Tl2LaTbSe4 (space group P2/m) by r2SCAN+rVV10 → valence-band separation Ev1 − Ev2 0.72 eV
HfP2O7 (space group Pa-3) by r²SCAN → valence-band separation Ev1 − Ev2 0.00 eV
C21H17ClFN3O2 (space group P1, triclinic) by r2SCAN+rVV10 → valence-band separation Ev1 − Ev2 0.06 eV
Rb3Sb2Br9 (space group P-3m1, trigonal) by r2SCAN+rVV10 → valence-band separation Ev1 − Ev2 1.32 eV
Cs2TlSb (space group P21/m) by r2SCAN+rVV10 → valence-band separation Ev1 − Ev2 0.04 eV
DyNaK2F6 (space group I4/m, tetragonal) by r²SCAN → valence-band separation Ev1 − Ev2 0.00 eV
C6H11NO4 (space group C2, monoclinic) by r2SCAN+rVV10 → valence-band separation Ev1 − Ev2 0.07 eV
BiNaCs2 (space group P63/mmc, hexagonal) by r2SCAN+rVV10 → valence-band separation Ev1 − Ev2 0.00 eV
HfZr3O8 (space group I-42m) by r²SCAN → valence-band separation Ev1 − Ev2 0.00 eV
C13H9BCl3N (space group P-1, triclinic) by r2SCAN+rVV10 → valence-band separation Ev1 − Ev2 0.00 eV
MgAgNaF4 (space group Imma, orthorhombic) by r²SCAN → valence-band separation Ev1 − Ev2 0.08 eV
AuPS4 (space group P-1) by r2SCAN+rVV10 → valence-band separation Ev1 − Ev2 0.57 eV
C4H8O2S2 (space group P21/c, monoclinic) by r2SCAN+rVV10 → valence-band separation Ev1 − Ev2 0.00 eV
W2CuHoO8 (space group P2/c, monoclinic) by r²SCAN → valence-band separation Ev1 − Ev2 0.15 eV
ScCuSe2 (space group P21/c, monoclinic) by r²SCAN → valence-band separation Ev1 − Ev2 0.00 eV
MgSr4Si2N6 (space group Fddd, orthorhombic) by r²SCAN → valence-band separation Ev1 − Ev2 0.00 eV
Cs3BaMg2Br9 (space group P-3m1) by r2SCAN+rVV10 → valence-band separation Ev1 − Ev2 0.00 eV
Cu2YNdO4 (space group P-3m1, trigonal) by r²SCAN → valence-band separation Ev1 − Ev2 0.00 eV
AlInP2Se8 (space group P222, orthorhombic) by r2SCAN+rVV10 → valence-band separation Ev1 − Ev2 0.23 eV
RbKOHBr (space group P21/m, monoclinic) by r2SCAN+rVV10 → valence-band separation Ev1 − Ev2 0.00 eV
K2AuSb (space group Cmcm) by r2SCAN+rVV10 → valence-band separation Ev1 − Ev2 0.55 eV
Li4PmDy3Se8 (space group R-3m) by r²SCAN → valence-band separation Ev1 − Ev2 0.05 eV
Ta6Ba11S26 (space group P1, triclinic) by r2SCAN+rVV10 → valence-band separation Ev1 − Ev2 0.09 eV
HgAg2GeTe3Se (space group Cm, monoclinic) by r2SCAN+rVV10 → valence-band separation Ev1 − Ev2 0.03 eV
C20H10La2O18 (space group P-1, triclinic) by r2SCAN+rVV10 → valence-band separation Ev1 − Ev2 0.19 eV
BeRbCl3 (space group Cmc21, orthorhombic) by r2SCAN+rVV10 → valence-band separation Ev1 − Ev2 0.00 eV
C40H26Br2 (space group C2) by r2SCAN+rVV10 → valence-band separation Ev1 − Ev2 0.52 eV
KNaLiBr3 (space group P21/m) by r2SCAN+rVV10 → valence-band separation Ev1 − Ev2 0.00 eV
C13H19Cl2NO (space group P-1, triclinic) by r2SCAN+rVV10 → valence-band separation Ev1 − Ev2 0.00 eV
Hg2O2HBr (space group Cmmm, orthorhombic) by r²SCAN → valence-band separation Ev1 − Ev2 0.00 eV
C13H14FNO6 (space group P-1, triclinic) by r2SCAN+rVV10 → valence-band separation Ev1 − Ev2 0.13 eV
SnTl2K2Br6 (space group C2/m, monoclinic) by r2SCAN+rVV10 → valence-band separation Ev1 − Ev2 0.72 eV